[HSE06+rVV10 on r²SCAN+rVV10 geometries] lone rhenium atom on a free-standing one-layer 1T-SnS₂ membrane with two S vacancies, one in each face and as near each other as possible (remark: not checked against measurements; the top is a crossing of two electronic states): ΔE‡ for passage through the sheet, relative to the landing site = 2.21 eV